First-principles data

Calculations on the reaction Rh(EtCp)* → Rh* + (EtCp)* on Rh(100) with r2SCAN+rVV10//rev-vdW-DF2 (remark: the same calculation in rev-vdW-DF2 missed its lab check; DFT didn't follow the whole path) yield an intrinsic activation energy of the surface step, from the adsorbed reactant of 0.95 eV. Calculations on the reaction CH3CH2OH* → CH3CHOH* + H* on Mo(110) precovered with 2.3 (EtCp) per nm² (1.75 nm² cell) with r2SCAN+rVV10//rev-vdW-DF2 (remark: the same calculation in rev-vdW-DF2 missed its lab check on clean surfaces' barriers) yield an intrinsic activation energy of the surface step, from the adsorbed reactant of 0.80 eV, an E<sub>TS</sub> − E(separately adsorbed products) of 1.51 eV and a transition-state energy relative to the gas-phase reactant of 0.25 eV. With rev-vdW-DF2, we obtain for *CHOH → *HCO + *H over Ir(100) (remark: this method missed its lab check) an intrinsic activation energy of the surface step, from the adsorbed reactant of 0.48 eV. Calculations on the reaction Ru(dmbd)(CO)<sub>3</sub>* → Ru(CH<sub>3</sub>C(CH)C(CH<sub>2</sub>)CH<sub>3</sub>)(CO)<sub>3</sub>* + H* on Ru(0001) precovered with 7.5 CO per nm² (1.59 nm² cell, dmbd: 2,3-dimethylbutadiene) with RPBE//rev-vdW-DF2 (remark: the barrier may be too high, as the path starts above the reactants' lowest state; only an estimate, as no saddle converged; the reactant is unbound in this method, so this means little) yield an intrinsic activation energy of the surface step, from the adsorbed reactant of 1.62 eV.